DFT results

α-FeSi₂ on top of InGaAs₂ (001) | r2SCAN | γ_int 2.07 J m⁻²
phosphorus impurity on the Si site at a rough Si(001)/SiO₂ interface, at a coverage of 1.69 × 10¹⁴ atoms cm⁻² | r2SCAN (remark: another sort of site lies lower; a nearly equal site gives another shift; energies inside the oxide are probably several eV too high; an idealized interface; this method failed its lab check) | substitutional impurity energy in the bulk of the silicon, referenced to the principal interfacial site 0.09 eV | relative energy ΔE (Si site, Si atomic layer 6, main interface site = 0) 0.08 eV | substitutional impurity energy in the third atomic plane of silicon, referenced to the principal interface site 0.04 eV | energy on the substitutional site in the first atomic layer of Si relative to the main interface site 1.14 eV | E_rel (substitutional, Si atomic layer 2, main interface site = 0) 0.00 eV | relative energy of the impurity substituting for O at the interface, referenced to the main interface site -0.32 eV
crystalline Pt₃W/alumina stack, with 2 interfacial O atoms per nm² | r²SCAN with HSE06 band edges (remark: a learned potential made the glass; doubtful) | Φ_Bp 2.777 eV
molybdenum trioxide (100) deposited on arsenic telluride (001) | r²SCAN+rVV10 with HSE06 band edges | valence-band edge of MoO₃ above that of As₂Te₃ -3.27 eV | conduction-band edge of MoO₃ above that of As₂Te₃ -0.73 eV
Sr(001) on NbC(001) (rock salt structure) | r²SCAN+rVV10 | work of separation 1.30 J m⁻² | metal–substrate work of adhesion W_a (not exceeding 2σ_metal) 0.84 J m⁻² | θ_c 0 ° | film–substrate separation 2.70 Å
beryllium telluride (100) deposited on gallium arsenide (100), lattice match 2 | r²SCAN+rVV10 with dielectric-dependent hybrid r²SCAN band edges | valence-band edge of BeTe above that of GaAs -0.05 eV
platinum on top of β-Ga₂O₃ (010) | r2SCAN | γ_int 2.34 J m⁻²
HoHg (110)/SrBi₂O₄ (100) | r²SCAN+rVV10 (remark: this method failed a lab check: work of separation) | work of separation 1.76 J m⁻²
Pm-3m NdCd(100) on Ia-3d Y3Al5O12(100) | r²SCAN+rVV10 with HSE06 band edges (remark: this method failed a lab check: a barrier's change between two metals on one substrate; 4f levels left out) | Φ_Bn 1.04 eV | Φ_Bp 5.20 eV
yttrium monosilicide on top of c-BN (001) | r²SCAN with HSE06 band edges (remark: this method failed its lab check) | Φ_Bn 3.30 eV | Φ_Bp 2.48 eV
a-SiO₂/largely crystalline HfO₂ with a dipole layer of mixed oxide, 50% Ce plus 50% Sr | r²SCAN with HSE06's opening (remark: a learned potential made the glass) | theoretical electronic band gap of the slab model 2.718 eV
AuSn₄ (010)/monoclinic zirconia (111̄) stack | r²SCAN+rVV10 with HSE06 band edges (remark: this method failed a lab check: a barrier's change between two metals on one substrate) | Φ_Bn 1.24 eV | Φ_Bp 3.97 eV
TiTc (100)/zinc aluminum telluride (100) | r²SCAN+rVV10 | minimum interfacial distance 2.56 Å | interface dipole (ID) -0.57 eV
tantalum nitride (101̄0) (P6̄2m)/lanthanum scandate (001) stack | r²SCAN+rVV10 with HSE06 band edges (remark: this method failed a lab check: a barrier's change between two metals on one substrate) | Φ_Bn 1.96 eV | Φ_Bp 3.88 eV
dicobalt boride (211)/antimony triiodide (101̄1) stack | r²SCAN+rVV10 with HSE06 band edges (remark: this method failed a lab check: a barrier's change between two metals on one substrate) | Φ_Bn 1.06 eV | Φ_Bp 1.13 eV
TiRe on top of 3C-SiC (100) | r²SCAN with HSE06 band edges (remark: this method failed its lab check) | Φ_Bn -0.23 eV | Φ_Bp 2.45 eV
tungsten disilicide (001)/VFeSb (110) | r²SCAN+rVV10 (remark: this method failed a lab check: work of separation) | work of separation 3.16 J m⁻²
P21/c SrNb2O6(101) on P63mc CdS(10-10) | r²SCAN+rVV10 | work of separation 0.56 J m⁻² | minimum interfacial distance 2.26 Å | interface dipole (ID) -0.38 eV
AuSn₄ (110)/Zr₃GeO₈ (101) stack | r²SCAN+rVV10 with HSE06 band edges (remark: this method failed a lab check: a barrier's change between two metals on one substrate) | Φ_Bn 1.80 eV | Φ_Bp 3.92 eV
tantalum trisulfide (101̄)/praseodymium niobate (221̄) | r²SCAN+rVV10 (remark: this method failed a lab check: work of separation) | work of separation 0.39 J m⁻²
Cu₆Sn₅ (100)/InGaP₂ (100) [zincblende (110)] | r²SCAN+rVV10 | minimum interfacial distance 2.25 Å | interface dipole (ID) -0.04 eV
HoTl (110)/gadolinium oxide (110) | r²SCAN+rVV10 (remark: this method failed a lab check: work of separation) | work of separation 2.09 J m⁻²
copper monotelluride on top of germanium (100) | r2SCAN | γ_int 0.19 J m⁻²
Fm-3m CaF2(110) on Cmce BaB2Se6(001) | r²SCAN+rVV10 | work of separation 0.30 J m⁻² | minimum interfacial distance 2.77 Å | interface dipole (ID) -2.41 eV